Calculated properties

With HSE06 with spin–orbit coupling, we obtain for holes in La3Ga5HfO14 (space group P321) a thermoelectric power (TEP) at 900 K with doping of 1e+18 per cubic centimetre of 829 μV K⁻¹, a thermoelectric power (TEP) at 900 K with doping of 1e+19 per cubic centimetre of 631 μV K⁻¹, a thermoelectric power (TEP) at 900 K with doping of 1e+20 per cubic centimetre of 432 μV K⁻¹ and a thermoelectric power (TEP) at 900 K with doping of 1e+21 per cubic centimetre of 233 μV K⁻¹.

With r2SCAN with spin–orbit coupling, we obtain for holes in BaSr4Te5 (space group I4/mmm) a thermoelectric power (TEP) at 900 K with doping of 1e+18 per cubic centimetre of 619 μV K⁻¹, a thermoelectric power (TEP) at 900 K with doping of 1e+19 per cubic centimetre of 422 μV K⁻¹, a thermoelectric power (TEP) at 900 K with doping of 1e+20 per cubic centimetre of 231 μV K⁻¹ and a thermoelectric power (TEP) at 900 K with doping of 1e+21 per cubic centimetre of 86 μV K⁻¹.

With HSE06 with spin–orbit coupling, we obtain for electron carriers in half-Heusler FeTaSb a thermoelectric power (TEP) at 900 K with doping of 1e+18 per cubic centimetre of -650 μV K⁻¹, a thermoelectric power (TEP) at 900 K with doping of 1e+19 per cubic centimetre of -454 μV K⁻¹, a thermoelectric power (TEP) at 900 K with doping of 1e+20 per cubic centimetre of -266 μV K⁻¹ and a thermoelectric power (TEP) at 900 K with doping of 1e+21 per cubic centimetre of -148 μV K⁻¹.

With r2SCAN with spin–orbit coupling, we obtain for free holes in GeAsSe (space group C2/m) (remark: The undoped crystal's own electrons and holes change the coefficient by 10 μV/K or more up to 10¹⁸ per cm³ at 600 K and up to 10¹⁹ at 900 K, and the second set's often at heavier doping and lower temperature too. Those values, of which some even have their sign reversed, hang on the gap, and on giving electrons and holes the same relaxation time. r2SCAN usually makes a gap too narrow. HSE06 gives these bands a gap of 1.06 eV) a thermoelectric power (TEP) at 900 K with doping of 1e+18 per cubic centimetre of -30 μV K⁻¹, a thermoelectric power (TEP) at 900 K with doping of 1e+19 per cubic centimetre of 327 μV K⁻¹, a thermoelectric power (TEP) at 900 K with doping of 1e+20 per cubic centimetre of 288 μV K⁻¹ and a thermoelectric power (TEP) at 900 K with doping of 1e+21 per cubic centimetre of 111 μV K⁻¹.

Calculations on free holes in In₂SiF₆ (space group Fmmm) with HSE06 with spin–orbit coupling yield a thermoelectric power (TEP) at 900 K with doping of 1e+18 per cubic centimetre of 654 μV K⁻¹, a thermoelectric power (TEP) at 900 K with doping of 1e+19 per cubic centimetre of 456 μV K⁻¹, a thermoelectric power (TEP) at 900 K with doping of 1e+20 per cubic centimetre of 261 μV K⁻¹ and a thermoelectric power (TEP) at 900 K with doping of 1e+21 per cubic centimetre of 94 μV K⁻¹.

Calculations on electrons in Zn8TeSe7 (space group F-43m) with HSE06 with spin–orbit coupling yield a thermoelectric power (TEP) at 900 K with doping of 1e+18 per cubic centimetre of -387 μV K⁻¹, a thermoelectric power (TEP) at 900 K with doping of 1e+19 per cubic centimetre of -200 μV K⁻¹ and a thermoelectric power (TEP) at 900 K with doping of 1e+20 per cubic centimetre of -68 μV K⁻¹.

Calculations on electron carriers in SmTe₂ (space group P4/nmm) with r2SCAN with spin–orbit coupling (remark: The undoped crystal's own electrons and holes change the coefficient by 10 μV/K or more up to 10²⁰ per cm³ at 300 K, up to 10²¹ at 600 K and up to 10²¹ at 900 K, and the second set's often at heavier doping and lower temperature too. Those values, of which some even have their sign reversed, hang on the overlap, and on giving electrons and holes the same relaxation time. r2SCAN can close a real gap) yield a thermoelectric power (TEP) at 900 K with doping of 1e+18 per cubic centimetre of 2 μV K⁻¹, a thermoelectric power (TEP) at 900 K with doping of 1e+19 per cubic centimetre of 2 μV K⁻¹, a thermoelectric power (TEP) at 900 K with doping of 1e+20 per cubic centimetre of 2 μV K⁻¹ and a thermoelectric power (TEP) at 900 K with doping of 1e+21 per cubic centimetre of 1 μV K⁻¹.

With r2SCAN with spin–orbit coupling, we obtain for electron carriers in KSCN (space group Pbcm) a thermoelectric power (TEP) at 900 K with doping of 1e+18 per cubic centimetre of -728 μV K⁻¹, a thermoelectric power (TEP) at 900 K with doping of 1e+19 per cubic centimetre of -530 μV K⁻¹, a thermoelectric power (TEP) at 900 K with doping of 1e+20 per cubic centimetre of -333 μV K⁻¹ and a thermoelectric power (TEP) at 900 K with doping of 1e+21 per cubic centimetre of -145 μV K⁻¹.

With HSE06 with spin–orbit coupling, we obtain for holes in CaZn3(CO3)4 (space group R32) a thermoelectric power (TEP) at 900 K with doping of 1e+18 per cubic centimetre of 804 μV K⁻¹, a thermoelectric power (TEP) at 900 K with doping of 1e+19 per cubic centimetre of 606 μV K⁻¹, a thermoelectric power (TEP) at 900 K with doping of 1e+20 per cubic centimetre of 408 μV K⁻¹ and a thermoelectric power (TEP) at 900 K with doping of 1e+21 per cubic centimetre of 212 μV K⁻¹.

Calculations on electron carriers in Ag₂Ba₂TeSF₂ (space group P4mm) with HSE06 with spin–orbit coupling yield a thermoelectric power (TEP) at 900 K with doping of 1e+18 per cubic centimetre of -507 μV K⁻¹, a thermoelectric power (TEP) at 900 K with doping of 1e+19 per cubic centimetre of -311 μV K⁻¹ and a thermoelectric power (TEP) at 900 K with doping of 1e+20 per cubic centimetre of -136 μV K⁻¹.

With r2SCAN with spin–orbit coupling, we obtain for free holes in MgH₂Se₂O₆ (space group P2₁/c) (remark: The holes are so heavy that they may hop rather than move in bands, which the calculation assumes) a thermoelectric power (TEP) at 900 K with doping of 1e+18 per cubic centimetre of 833 μV K⁻¹, a thermoelectric power (TEP) at 900 K with doping of 1e+19 per cubic centimetre of 635 μV K⁻¹, a thermoelectric power (TEP) at 900 K with doping of 1e+20 per cubic centimetre of 436 μV K⁻¹ and a thermoelectric power (TEP) at 900 K with doping of 1e+21 per cubic centimetre of 236 μV K⁻¹.

With HSE06 with spin–orbit coupling, we obtain for free holes in Bi₂YO₄Br (space group P4/mmm) a thermoelectric power (TEP) at 900 K with doping of 1e+18 per cubic centimetre of 728 μV K⁻¹, a thermoelectric power (TEP) at 900 K with doping of 1e+19 per cubic centimetre of 530 μV K⁻¹, a thermoelectric power (TEP) at 900 K with doping of 1e+20 per cubic centimetre of 335 μV K⁻¹ and a thermoelectric power (TEP) at 900 K with doping of 1e+21 per cubic centimetre of 159 μV K⁻¹.

Calculations on free holes in Al₂GeO₄F₂ (space group Pnma) with r2SCAN with spin–orbit coupling yield a thermoelectric power (TEP) at 900 K with doping of 1e+18 per cubic centimetre of 768 μV K⁻¹, a thermoelectric power (TEP) at 900 K with doping of 1e+19 per cubic centimetre of 569 μV K⁻¹, a thermoelectric power (TEP) at 900 K with doping of 1e+20 per cubic centimetre of 372 μV K⁻¹ and a thermoelectric power (TEP) at 900 K with doping of 1e+21 per cubic centimetre of 182 μV K⁻¹.

With HSE06 with spin–orbit coupling, we obtain for electron carriers in CuAgS (space group Pnma) a thermoelectric power (TEP) at 900 K with doping of 1e+18 per cubic centimetre of -659 μV K⁻¹, a thermoelectric power (TEP) at 900 K with doping of 1e+19 per cubic centimetre of -467 μV K⁻¹, a thermoelectric power (TEP) at 900 K with doping of 1e+20 per cubic centimetre of -285 μV K⁻¹ and a thermoelectric power (TEP) at 900 K with doping of 1e+21 per cubic centimetre of -137 μV K⁻¹.

With r2SCAN with spin–orbit coupling, we obtain for free holes in Ca₂Se₃O₈ (space group P1̄) (remark: The holes are so heavy that they may hop rather than move in bands, which the calculation assumes) a thermoelectric power (TEP) at 900 K with doping of 1e+18 per cubic centimetre of 807 μV K⁻¹, a thermoelectric power (TEP) at 900 K with doping of 1e+19 per cubic centimetre of 609 μV K⁻¹, a thermoelectric power (TEP) at 900 K with doping of 1e+20 per cubic centimetre of 410 μV K⁻¹ and a thermoelectric power (TEP) at 900 K with doping of 1e+21 per cubic centimetre of 211 μV K⁻¹.

With r2SCAN with spin–orbit coupling, we obtain for electron carriers in Zn₃Sr₄F₁₄ (space group P6̄2m) a thermoelectric power (TEP) at 900 K with doping of 1e+18 per cubic centimetre of -566 μV K⁻¹, a thermoelectric power (TEP) at 900 K with doping of 1e+19 per cubic centimetre of -369 μV K⁻¹ and a thermoelectric power (TEP) at 900 K with doping of 1e+20 per cubic centimetre of -182 μV K⁻¹.

Calculations on electrons in Ag5(PO4)Se (space group P4/nmm) with HSE06 with spin–orbit coupling yield a thermoelectric power (TEP) at 900 K with doping of 1e+18 per cubic centimetre of -496 μV K⁻¹, a thermoelectric power (TEP) at 900 K with doping of 1e+19 per cubic centimetre of -301 μV K⁻¹ and a thermoelectric power (TEP) at 900 K with doping of 1e+20 per cubic centimetre of -131 μV K⁻¹.

Calculations on free holes in Y₄N₂SeS₂ (space group C2/m) with r2SCAN with spin–orbit coupling yield a thermoelectric power (TEP) at 900 K with doping of 1e+18 per cubic centimetre of 644 μV K⁻¹, a thermoelectric power (TEP) at 900 K with doping of 1e+19 per cubic centimetre of 447 μV K⁻¹, a thermoelectric power (TEP) at 900 K with doping of 1e+20 per cubic centimetre of 253 μV K⁻¹ and a thermoelectric power (TEP) at 900 K with doping of 1e+21 per cubic centimetre of 84 μV K⁻¹.

With HSE06 with spin–orbit coupling, we obtain for electrons in ScAl7N8 (space group Cm) a thermoelectric power (TEP) at 900 K with doping of 1e+18 per cubic centimetre of -503 μV K⁻¹, a thermoelectric power (TEP) at 900 K with doping of 1e+19 per cubic centimetre of -309 μV K⁻¹, a thermoelectric power (TEP) at 900 K with doping of 1e+20 per cubic centimetre of -153 μV K⁻¹ and a thermoelectric power (TEP) at 900 K with doping of 1e+21 per cubic centimetre of -101 μV K⁻¹.

With r2SCAN with spin–orbit coupling, we obtain for holes in Ba2UO2(PO4)2 (space group P-1) (remark: The holes are so heavy that they may hop rather than move in bands, which the calculation assumes) a thermoelectric power (TEP) at 900 K with doping of 1e+18 per cubic centimetre of 785 μV K⁻¹, a thermoelectric power (TEP) at 900 K with doping of 1e+19 per cubic centimetre of 587 μV K⁻¹, a thermoelectric power (TEP) at 900 K with doping of 1e+20 per cubic centimetre of 388 μV K⁻¹ and a thermoelectric power (TEP) at 900 K with doping of 1e+21 per cubic centimetre of 191 μV K⁻¹.

With HSE06 with spin–orbit coupling, we obtain for electron carriers in Ca₃C₃Se (space group P6̄m2) a thermoelectric power (TEP) at 900 K with doping of 1e+18 per cubic centimetre of -770 μV K⁻¹, a thermoelectric power (TEP) at 900 K with doping of 1e+19 per cubic centimetre of -571 μV K⁻¹, a thermoelectric power (TEP) at 900 K with doping of 1e+20 per cubic centimetre of -373 μV K⁻¹ and a thermoelectric power (TEP) at 900 K with doping of 1e+21 per cubic centimetre of -175 μV K⁻¹.

With HSE06 with spin–orbit coupling, we obtain for electron carriers in WMg₂O₅ (space group Cmcm) a thermoelectric power (TEP) at 900 K with doping of 1e+18 per cubic centimetre of -704 μV K⁻¹, a thermoelectric power (TEP) at 900 K with doping of 1e+19 per cubic centimetre of -506 μV K⁻¹, a thermoelectric power (TEP) at 900 K with doping of 1e+20 per cubic centimetre of -311 μV K⁻¹ and a thermoelectric power (TEP) at 900 K with doping of 1e+21 per cubic centimetre of -140 μV K⁻¹.

Calculations on electron carriers in Sr₃BaSb₂O (space group I4mm) with r2SCAN with spin–orbit coupling (remark: The undoped crystal's own electrons and holes change the coefficient by 10 μV/K or more up to 10¹⁸ per cm³ at 900 K, and the second set's often at heavier doping and lower temperature too. Those values hang on the gap, and on giving electrons and holes the same relaxation time. r2SCAN usually makes a gap too narrow. HSE06 gives these bands a gap of 1.13 eV) yield a thermoelectric power (TEP) at 900 K with doping of 1e+18 per cubic centimetre of -480 μV K⁻¹, a thermoelectric power (TEP) at 900 K with doping of 1e+19 per cubic centimetre of -297 μV K⁻¹ and a thermoelectric power (TEP) at 900 K with doping of 1e+20 per cubic centimetre of -129 μV K⁻¹.

With HSE06 with spin–orbit coupling, we obtain for electron carriers in NH₄AsO₂ (space group P2₁/c) a thermoelectric power (TEP) at 900 K with doping of 1e+18 per cubic centimetre of -767 μV K⁻¹, a thermoelectric power (TEP) at 900 K with doping of 1e+19 per cubic centimetre of -568 μV K⁻¹, a thermoelectric power (TEP) at 900 K with doping of 1e+20 per cubic centimetre of -371 μV K⁻¹ and a thermoelectric power (TEP) at 900 K with doping of 1e+21 per cubic centimetre of -182 μV K⁻¹.